Calculated properties

## ErNi3Si (I4mm), (112) surface, no spin
r²SCAN results
specific surface energy: 1.75 J/m2

## Ti3NbAl2 (P-3m1), (11-20) surface
GGA-PBEsol results
specific surface energy: 2.17 J/m2

## orthorhombic AlLa (#63), (100) slab
r²SCAN results
specific surface energy: 1.06 J/m2

## monoclinic In₅RbS₈ (#12), (20-1) slab
r²SCAN results
specific surface energy: 0.28 J/m2

## Y10NiAl3 (P63/mmc), (30-31) surface
r²SCAN results
specific surface energy: 1.12 J/m2

## monoclinic AlFe₃Mn (#14), (11-2) slab
r²SCAN results
specific surface energy: 2.16 J/m2

## ureyite (CrNaO₆Si₂), (100) slab
r2SCAN+U results
specific surface energy: 1.41 J/m2

## tetragonal CoNiTi₂ (#123), (103) slab
r²SCAN results
specific surface energy: 2.23 J/m2

## hexagonal LaO₁₁Ta₃Zr (#182), (11-20) slab
r²SCAN results
remark: perhaps lowered by a distortion
specific surface energy: 1.20 J/m2

## triclinic TiV₅ (#2), (001) slab
GGA-PBEsol results
specific surface energy: 2.52 J/m2

## cubic Dy₆Mn₂₃ (#225), (111) slab
r²SCAN results
specific surface energy: 1.57 J/m2

## tetragonal BeGeP₂ (#122), (112) slab
r²SCAN results
remark: may be polar
specific surface energy: 1.33 J/m2